Computed values

[ωB97M-V//r2SCAN+rVV10] WF₆ on a suspended single layer of WS₂, 0.72 intact molecules per nm² (remark: not checked against measurements): adsorption energy E_ads (negative = exothermic) = -0.31 eV
[rev-vdW-DF2//r2SCAN+rVV10] monolayer MoS2, after adsorbing 8.6 Cl per nm², 1.40 nm² cell (remark: a rebuilt layer, which a real surface needn't reach): vacuum level offset between the modified and unmodified surfaces (modified minus unmodified), referenced to the bulk-like region of the slab = 0.93 eV
[LAK on r2SCAN geometries] underdense amorphous InGaZnO₄ of density 5.24 g/cm³, Zn atom (bonded to 4 O; to 5 O without the defect; 2.61 Å from the defect) at an O vacancy holding one H (charge -1; as H on metal; the missing O was bonded to 2 In and 2 Zn; nearest metals In at 1.5 Å, In at 2.1 Å, Zn at 2.5 Å, Zn at 2.6 Å and Ga at 3.9 Å) (remark: such values missed their lab check; a learned potential made the glass; metals trap two of the electrons, and in HSE06 such forms are almost never as stable as charge +1): C_Q (e²qQ/h) of ⁶⁷Zn = 19.5 MHz
[RPBE//r2SCAN+rVV10] initially bare Ni(111), after adsorbing 6.4 H per nm², reaction H(g) → H(surface), 0.62 nm² cell (remark: r2SCAN+rVV10 missed its lab check; its electronic state is in doubt): integral reaction energy at this coverage, averaged from zero coverage = -2.66 eV
[HSE06 on r2SCAN geometries] indium phosphide (InP) [F4̄3m, #216], (110) APB, with in-plane displacement from the ideal configuration, n-type, carrier density 10×10²⁰ cm⁻³ (remark: not checked against measurements; the cell has little or no gap): planar fault energy = 417 mJ/m²
[HSE06] near-interfacial V_O in an amorphous HfO₂/In₃GaZn₂O₈ bilayer, both layers amorphous, 1.2 Å into the amorphous HfO2 from interface 2, total charge +1, reaction: H in the O vacancy → the vacancy + H on a nearby anion (remark: one path at one site in one model; the products have a lower arrangement; not checked against measurements): activation energy for the reverse reaction, E_a,r = 0.44 eV, energy difference between final and initial states, E_f − E_i = 1.34 eV
[ωB97M(2)//PBE0-D3(BJ)] gas-phase reaction Nb(iPr)F4 → NbF4 + iPr (remark: not checked against measurements): bond dissociation energy at 298 K (as an enthalpy) = 214.1 kJ/mol
[HSE06] β-Si₃N₄, Oᵢ-C_N, charge 0, spin 1/2, on the N site with 3 Si at a mean 1.74 Å, about Cs symmetry, nucleus: O with 1 C at 1.37 Å, part of the defect and with the most spin: isotropic ¹⁷O HFCC = -43.0 MHz, electron–nuclear dipolar coupling constant T for ¹⁷O (A∥ = A_iso + 2T) = -108 MHz, electric quadrupole interaction constant eQV_zz/h of O-17 = 13.0 MHz, electric field gradient asymmetry parameter = 0.25, site spin magnetisation (Voronoi-cell integration) = 0.673 electrons, s contribution to the site's PAW-sphere spin magnetisation = 0.010 electrons
[HSE06] HfSiO₄ [I4₁/amd, #141], Hᵢ-N_O, charge +1, spin 1/2, about C1 symmetry, nucleus: N with 1 H at 1.03 Å, 1 Si at 1.75 Å and 2 Hf at 2.23 to 2.69 Å, part of the defect and with the most spin (remark: this charge is never the stable one): spin-up minus spin-down p occupation in the atom's PAW sphere = 0.512 electrons
[one-shot HSE06 on r2SCAN+rVV10 orbitals and geometries] freestanding (210)-oriented antipolar Pbca HfO₂ thin film with a thickness of 12 cation layers, Miller indices referred to a 10.0 × 5.2 × 5.0 Å cell, clean surface (remark: not checked against measurements; the k-mesh can miss a band edge): ionisation energy (mean of both faces) = 6.66 eV, EA (average of both surfaces) = 1.41 eV, calculated bandgap energy (counting any surface states) = 5.25 eV
[r2SCAN molecular dynamics] AlN [P63mc], recoiling N atom, wurtzite structure, bonded to 4 Al, 192-atom cell at 0 K, kicked about 3° off [0001], 69° from pointing at a bonded neighbour, on a line that passes 0.2 Å from the Al atom 3.1 Å ahead, one trajectory after a recoil of 74 eV: kinetic energy of the primary knock-on atom at 25.91 fs = 5.88 eV, kinetic energy of the primary knock-on atom at 38.98 fs = 0.78 eV, kinetic energy of the primary knock-on atom at 60.11 fs = 0.79 eV, kinetic energy of the primary knock-on atom at 86.79 fs = 0.31 eV, kinetic energy of the primary knock-on atom at 131.58 fs = 1.02 eV, kinetic energy of the primary knock-on atom at 195.49 fs = 0.34 eV
[PBEsol] Nb [Im-3m], in shear on (001) along [100], other stresses relaxed: true (Cauchy) shear stress when sheared by 1.4% = 0.25 GPa, true (Cauchy) shear stress when sheared by 3.5% = 0.46 GPa, true (Cauchy) shear stress when sheared by 4.4% = 0.48 GPa, true (Cauchy) shear stress when sheared by 5.2% = 0.54 GPa, true (Cauchy) shear stress when sheared by 7% = 1.00 GPa, true (Cauchy) shear stress when sheared by 10.5% = 2.61 GPa